Calculated properties

Q: What does GW (G₀W₀@LDA) give for wurtzite AlN [P63mc] (-1% [0001] uniaxial strain)?
A: The calculated E_g is 5.69 eV.
Experiment gives unstrained AlN (wurtzite, P63mc) a band gap of 6.23 eV (direct).

Task: estimate the vdW-DF-cx result for AgCu2Ti2 [R3m].
Answer: electronic density of states near the Fermi level (within about 0.2 eV) 1.043 states/eV per atom